DFT results

crystal	space group	case	theory	remark	surface energy [J/m2]
GaIn2P2Sb	Imm2, orthorhombic	(010)-oriented surface, 12.5 Å film	PET-OMat-S (machine-learned potential)	-	0.58
Cu2CdGeSeTe3	Cm	(010) surface, 4.3 Å film	DFT-r2SCAN	-	0.38
Sn2Zr4CN	P-3m1, trigonal	(11-20)-oriented surface, 6.6 Å film	r2SCAN+rVV10+SOC	doubtful: it includes the strain energy of another functional's geometry	2.01
Al2Ti6O	P-3m1, trigonal	(0001)-oriented surface, 13.9 Å film	DFT-r2SCAN	-	2.42
CdSnS2	P63mc	(10-10) surface, 14.1 Å film	r2SCAN+SOC	doubtful: it includes the strain energy of another functional's geometry	0.13
SrBa2S3	Immm, orthorhombic	(100)-oriented surface, 11.0 Å film	r2SCAN+D4	doubtful: it includes the strain energy of another functional's geometry	0.86
CuPt2Co	P4/mmm, tetragonal	(110)-oriented surface, 7.6 Å film	DFT-HSE06	doubtful: it includes the strain energy of another functional's geometry	1.80
marcasite-type osmium ditelluride	-	(100)-oriented surface, 10.5 Å film	DFT-PBEsol	-	1.78
Ga2InAs2Sb	Cm, monoclinic	(010)-oriented surface, 8.4 Å film	DFT-PBEsol	-	0.56
Al2Ga2Co3	R-3m, rhombohedral	(0001)-oriented surface, 12.8 Å film	BEEF-vdW	doubtful: it includes the strain energy of another functional's geometry	1.33
Sn3In	P63/mmc, hexagonal	(0001)-oriented surface, 10.9 Å film	DFT-HSE06	doubtful: it includes the strain energy of another functional's geometry	0.33
Pd3Rb2S4	Fddd, orthorhombic	(010)-oriented surface, 5.4 Å film	HSE03	doubtful: it includes the strain energy of another functional's geometry	0.73